{"formula": "LiCa3La3Mg6Au8Te6", "sg": "P4/nmm", "xc": "r2SCAN", "ρλ figure of merit [10⁻¹⁶ Ω m²]": 25.4, "resistivity–mean free path product along the most favorable axis [10⁻¹⁶ Ω m²]": 16.9, "transport spin polarization (negative if minority spins dominate) [%]": 0.00}
{"formula": "YNb3O6 (yttrium niobium oxide)", "sg": "Cm", "xc": "r2SCAN", "bulk modulus K [GPa]": 123}
{"formula": "ScMn2Pd9", "sg": "P4/mmm", "xc": "r2SCAN", "theoretical E_gap [eV]": 0.00}
{"formula": "silicon ditelluride", "sg": "I-42d", "xc": "DD-RSH-CAM with spin-orbit coupling", "theoretical smallest vertical gap relative to the band gap E_g, both from DD-RSH-CAM [eV]": 0.56}
{"formula": "BaMgZnS3 (barium magnesium zinc sulfide)", "sg": "Pmn2_1", "xc": "r2SCAN", "high-frequency dielectric constant ε_∞": 4.57, "frequency of the softest optical mode at the Brillouin-zone center [1/cm]": 47, "ω_max(Γ) with LO–TO splitting [1/cm]": 416}
{"formula": "Rb2Si4O9", "sg": "P-1", "case": "temperature: 300", "xc": "Boltzmann equation in PET-MAD, on a structure that the potential relaxed and DFT didn't", "off-diagonal share of the lattice thermal conductivity at room temperature in an MLIP-based BTE calculation [%]": 53.10, "relative weight of the four-phonon channel in the scattering of phonons that carry heat, from MLIP-based Boltzmann transport at room temperature [%]": 19.4, "phonon mean free path at which the normalized cumulative κ_L reaches 0.5 (BTE with an MLFF, T = 300 K) [nm]": 1.1, "lattice thermal conductivity along the a axis at room temperature from the Boltzmann transport equation with a machine learning interatomic potential [W/m·K]": 0.95, "phononic thermal conductivity κ_ph parallel to the crystallographic b axis at room temperature from the BTE with a machine learning potential (MLP) [W/m·K]": 1.00, "c-axis lattice thermal conductivity at room temperature from the Boltzmann transport equation with a machine-learned potential [W/m·K]": 0.46}
{"formula": "(110)-oriented Ga2Ge2S7 surface", "sg": "Cmc2_1", "xc": "r2SCAN", "γ_surf [J/m^2]": 0.18}
{"formula": "Fe3Co3Ni2", "sg": "R-3m", "xc": "r2SCAN", "E_form [eV atom⁻¹]": -0.10}